Simulation summary

Task: estimate the WC result for a sheet of HfZrP2ICl (remark: doubtful: it includes the strain energy of another functional's geometry).
Answer: energy of mixing from HfZrP2Cl2 and HfZrP2I2 as such sheets 0.819 meV/atom